DFT results

crystal & functional & remark & log10 of the bimolecular rate constant in cm³/(molecule·s) at 100 °C (high-pressure limit) & log10 of the bimolecular rate constant in cm³/(molecule·s) at 200 °C (high-pressure limit) & log10 of the bimolecular rate constant in cm³/(molecule·s) at 300 °C (high-pressure limit) & log10 of the bimolecular rate constant in cm³/(molecule·s) at 400 °C (high-pressure limit) \\
\hline
protonolysis channel of the gas-phase AlH(CH₃)₂ + CH₃CH(CH₃)OH reaction leading to Al(CH₃CH(CH₃)O)(CH₃)₂ + H₂ & transition-state theory with Eckart tunneling on PW6B95-D3(BJ)//ωB97X-D3(BJ) & the same calculation in ωB97M-V missed its lab check on rates; overstated, as the saddle lies below the reactants & -10.7 & -11.6 & -12.2 & -12.7 \\